Calculated properties

amorphous InGaZnO4 generated with a cooling rate of 3 K/ps, O atom (bonded to 1 In, 2 Ga and 1 Zn; 3.07 Å from the defect) at an O vacancy holding one H (charge -1; as H on metal; the missing O was bonded to 3 Ga; nearest metals Ga at 1.7 Å, Ga at 2.0 Å, Ga at 2.2 Å, Ga at 3.0 Å and Zn at 3.3 Å)
functional: r2SCAN
remark: such values missed their lab check; a learned potential made the glass; metals trap two of the electrons, and in HSE06 such forms are almost never as stable as charge +1
¹⁷O quadrupole coupling C_Q (eQV_zz/h): -3.54 MHz
electric field gradient asymmetry parameter: 0.53

amorphous oxide of Ga and Zn in the atomic ratio 5:1, O atom (bonded to 2 Ga and 1 Zn; 2.43 Å from the defect) at an O vacancy with one H 2.2 Å away (charge -1; as H on metal; the missing O was bonded to 2 Ga and 1 Zn; the metals nearest to the vacant site are Ga at 1.4 Å, Ga at 1.6 Å, Zn at 2.4 Å, Ga at 2.7 Å and Zn at 3.1 Å)
functional: r2SCAN
remark: such values missed their lab check; a learned potential made the glass; metals trap two of the electrons
¹⁷O quadrupole coupling C_Q (eQV_zz/h): 5.83 MHz
electric field gradient asymmetry parameter: 0.50

amorphous In-Ga oxide (In:Ga = 2:1), O atom (bonded to 4 In; 3.61 Å from the defect) at interstitial H (charge +1; as a hydroxyl; nearest metals Ga at 2.4 Å, Ga at 2.4 Å, Ga at 2.4 Å, In at 2.8 Å and In at 2.9 Å)
functional: HSE06 on r²SCAN geometries
remark: such values missed their lab check; a learned potential made the glass; the sign means little, as η is near 1
¹⁷O quadrupole coupling C_Q (eQV_zz/h): 2.14 MHz

amorphous indium gallium zinc oxide with an atomic ratio of In:Ga:Zn = 2:1:3, O atom (neighbours In at 2.13 Å (which has 5 O), In at 2.16 Å (5 O), In at 2.23 Å (6 O), In at 2.27 Å (6 O); 2.84 Å from the defect) at an O vacancy (charge 0; the missing O was bonded to 1 In, 1 Ga and 1 Zn; nearest metals Ga at 1.7 Å, Zn at 1.7 Å, In at 2.2 Å, In at 3.0 Å and Zn at 3.3 Å)
functional: HSE06 on r²SCAN geometries
remark: such values missed their lab check; a learned potential made the glass
¹⁷O quadrupole coupling C_Q (eQV_zz/h): 2.86 MHz
electric field gradient asymmetry parameter: 0.35

amorphous indium gallium zinc oxide with an atomic ratio of In:Ga:Zn = 5:1:6, O atom (bonded to 3 In; 2.80 Å from the defect) at an O vacancy with one H 3.7 Å away (charge -1; as H on metal; the missing O was bonded to 2 In and 2 Zn; the metals nearest to the vacant site are Zn at 1.8 Å, In at 2.0 Å, Zn at 2.3 Å, In at 2.7 Å and In at 3.4 Å)
functional: LAK on r²SCAN geometries
remark: such values missed their lab check; a learned potential made the glass; it may ionize in a larger cell; metals trap two of the electrons, and in HSE06 such forms are almost never as stable as charge +1
¹⁷O quadrupole coupling C_Q (eQV_zz/h): 4.11 MHz

amorphous oxide of In and Zn in the atomic ratio 5:1, O atom (bonded to 4 In; 3.41 Å from the defect) at interstitial H (charge -1; as a hydroxyl; nearest metals Zn at 2.5 Å, In at 2.6 Å, In at 2.6 Å, In at 2.7 Å and In at 3.1 Å)
functional: LAK on r²SCAN geometries
remark: such values missed their lab check; a learned potential made the glass; it may ionize in a larger cell; metals trap two of the electrons, and in HSE06 such forms are almost never as stable as charge +1; includes a lasting rearrangement of the glass
¹⁷O quadrupole coupling C_Q (eQV_zz/h): -1.48 MHz

amorphous oxide of Ga and Zn in the atomic ratio 1:1, O atom (bonded to 2 Ga and 1 Zn at 1.82 to 2.05 Å), no defects, quench #5
functional: r2SCAN
remark: such values missed their lab check; a learned potential made the glass
¹⁷O quadrupole coupling C_Q (eQV_zz/h): 5.46 MHz
electric field gradient asymmetry parameter: 0.23

amorphous oxide of In and Ga in the atomic ratio 1:2, O atom (bonded to 1 In and 3 Ga; to 3 Ga without the defect; 3.50 Å from the defect) at an O vacancy (charge 0; the missing O was bonded to 2 In and 1 Ga; nearest metals Ga at 1.6 Å, In at 1.7 Å, In at 2.7 Å, In at 2.9 Å and Ga at 3.4 Å)
functional: LAK on r²SCAN geometries
remark: such values missed their lab check; a learned potential made the glass
¹⁷O quadrupole coupling C_Q (eQV_zz/h): 2.98 MHz